Calculated properties

Calculations on Zr substituting for vanadium (Zr_V) in potassium manganese vanadium oxide (K₂MnV₂O₇) (#113) (1 in 4) with GGA-PBEsol yield a lattice constant a of 8.656 Å, a cell length c of 5.566 Å, an average distance from the dopant site to its 4 nearest neighbors of 1.961 Å and a volume change per atom of 3.734 %. With PET-OMAD-S (machine-learned potential), we obtain for InGa₅P₃As₃ (#8) an arithmetic mean of the Voigt and Reuss shear moduli of 36.79 GPa, a Young's modulus (Voigt–Reuss–Hill average) of 93.54 GPa, a highest zone-center phonon frequency of the computed cell of 346.0 cm^-1, an alloy formation enthalpy from the Cm parent compounds In₂PAs and Ga₂PAs of 12.48 meV per atom, a Poisson's ratio (Voigt–Reuss–Hill average) of 0.271 and an estimated Vickers hardness (empirical correlation) of 5.556 GPa. Calculations on a (010) slab of Cu-Ni-Sn compound Cu₂NiSn (#11) (8.6 Å film) with r²SCAN (remark: doubtful: it includes the strain energy of another functional's geometry) yield a γ_surf of 1.11 J/m2. In experiments on SiO2 (phase not stated), the mean surface energy is 0.307 J/m² (silica). Calculations on a (001) slab of stishovite (silicon dioxide) (#136) (4.0 Å film) with revPBE (remark: doubtful: it includes the strain energy of another functional's geometry) yield a γ_surf of 2.56 J/m2. Calculations on a (100) slab of FeSeS (#31) (8.6 Å film) with GGA-PBE (remark: doubtful: it includes the strain energy of another functional's geometry) yield a γ_surf of 1.23 J/m2. Calculations on neutral antisite Ag on the Sn sublattice (AgSn) (site 2 of 2) in Au-Ag-Sn compound Au₃Ag₃Sn₂ (#187) (24-atom cell) with GGA-PBEsol (remark: doubtful) yield a D(E) averaged from about 0.4 eV below to about 0.4 eV above E_F of 0.273 states/eV per atom. Calculations on a (100) slab of ordered W₀.₅Mo₀.₅InAs (#12) (4.7 Å film) with GGA-PBE (remark: doubtful: it includes the strain energy of another functional's geometry) yield a γ_surf of 0.59 J/m2. Calculations on vanadium chromium arsenide (VCrAs₂) (#26) with DFT-LDA yield a calculated energy gap of 0.00 eV.